First-principles data

Crystal	Symmetry	Case	Method	Remark	Result
PtPb4 (101) surface	P4/nbm	6.7 Å thick	GGA-PBEsol	doubtful	DOS near E_F (about ±0.2 eV) 0.316 states/eV per atom
WSi2	-	(101) film, about 9 Å thick, with Ge for the outermost Si	GGA-PBEsol	-	DOS near E_F (about ±0.2 eV) 0.426 states/eV per atom
LaSbTe	P4/nmm	-	PBE+D3(BJ)	doubtful	DOS near E_F (about ±0.2 eV) 0.162 states/eV per atom
LiMoC2	R-3m	(11-20) surface, 6.1 Å film	LDA	-	DOS near E_F (about ±0.2 eV) 0.256 states/eV per atom
NbWSi4 (100) surface	C2/m	8.0 Å thick	GGA-PBE	-	DOS near E_F (about ±0.2 eV) 0.582 states/eV per atom
aluminium nitride	-	(001) film, thickness ≈ 10 Å, B substituted for the outermost Al	LDA	-	DOS near E_F (about ±0.2 eV) 0.101 states/eV per atom
diiridium phosphide	-	(111) film, slab thickness of about 10 Å	r²SCAN	-	DOS near E_F (about ±0.2 eV) 0.306 states/eV per atom
ZrTa2C3	I4/mmm	-	LDA	-	DOS near E_F (about ±0.2 eV) 0.297 states/eV per atom
BiSbTe4 (010) surface	C2/m	6.9 Å thick	r²SCAN	-	DOS near E_F (about ±0.2 eV) 0.517 states/eV per atom
RuIr (11-20) surface	P-6m2	8.2 Å thick	GGA-PBEsol	-	DOS near E_F (about ±0.2 eV) 1.563 states/eV per atom
AuCuSn2 (11-20) surface	P-6m2	6.5 Å thick	GGA-PBE	-	DOS near E_F (about ±0.2 eV) 0.455 states/eV per atom
KNaAu2	P4/mmm	(110) surface, 5.3 Å film	GGA-PBE	-	DOS near E_F (about ±0.2 eV) 0.188 states/eV per atom
yttrium monochloride	R-3m	-	LDA	-	DOS near E_F (about ±0.2 eV) 1.579 states/eV per atom; average v_F 0.866 10⁵ m/s
WC-type niobium(III) nitride (11-20) surface	P-6m2	4.4 Å thick	GGA-PBE	-	DOS near E_F (about ±0.2 eV) 0.900 states/eV per atom
Ga2SbAs	P4mm	sheet, 3L	LDA	-	DOS near E_F (about ±0.2 eV) 0.269 states/eV per atom
BeZrB	-	(11-20) film, roughly 8 angstroms thick, using the ordered phase's crystallographic axes	LDA	-	DOS near E_F (about ±0.2 eV) 0.495 states/eV per atom
Sr2PdZnSi6	Cm	(010) surface, 6.6 Å film	GGA-PBE	doubtful	DOS near E_F (about ±0.2 eV) 0.359 states/eV per atom
orthorhombic platinum monosilicide	-	-	GGA-PBE	-	DOS near E_F (about ±0.2 eV) 0.241 states/eV per atom
Ti2CuAl (110) surface	Pmmm	6.9 Å thick	GGA-PBEsol	-	DOS near E_F (about ±0.2 eV) 1.130 states/eV per atom
Hf3SnSe8	P-3m1	sheet, 2L	LDA	-	DOS near E_F (about ±0.2 eV) 0.160 states/eV per atom
In	I4/mmm	(001) surface, 11.3 Å film	LDA	-	DOS near E_F (about ±0.2 eV) 0.547 states/eV per atom
MgMnGe	P4/nmm	(001) surface, 19.3 Å film	GGA-PBE	-	DOS near E_F (about ±0.2 eV) 0.571 states/eV per atom; highest spin magnetic moment among all atomic sites 2.120 μ_B
Pb4SiGe	P4/mmm	-	PW91	-	DOS near E_F (about ±0.2 eV) 0.321 states/eV per atom
metallic silver (10-11) surface	R-3m	9.8 Å thick	SCC-DFTB (tight binding)	-	DOS near E_F (about ±0.2 eV) 0.337 states/eV per atom
BaCoMnGe2	Fdd2	-	r²SCAN	-	DOS near E_F (about ±0.2 eV) 0.629 states/eV per atom; spin polarization around the Fermi energy 4.16 %; highest spin magnetic moment among all atomic sites 3.448 μ_B
europous oxide	-	(110) film, slab thickness of about 9 Å	GGA-PBEsol	doubtful	DOS near E_F (about ±0.2 eV) 0.851 states/eV per atom; spin polarization around the Fermi energy 92.54 %
TaNbC2	P4/mmm	-	PW91	-	DOS near E_F (about ±0.2 eV) 0.328 states/eV per atom; average v_F 8.777 10⁵ m/s
HfTiC	Cmmm	-	r²SCAN	-	DOS near E_F (about ±0.2 eV) 0.535 states/eV per atom
rhenium (10-10) surface	P6_3/mmc	9.6 Å thick	GGA-PBEsol	-	DOS near E_F (about ±0.2 eV) 0.881 states/eV per atom
Heusler TiNi2Al	-	-	r²SCAN	-	DOS near E_F (about ±0.2 eV) 0.829 states/eV per atom; average v_F 3.216 10⁵ m/s
TiNbSi4	P21/m	(010) surface, 3.6 Å film	r2SCAN+rVV10	-	DOS near E_F (about ±0.2 eV) 0.559 states/eV per atom
LiAg2Ge	-	(110) film, thickness ≈ 9 Å, In substituted for the outermost Ag	GGA-PBE	-	DOS near E_F (about ±0.2 eV) 0.268 states/eV per atom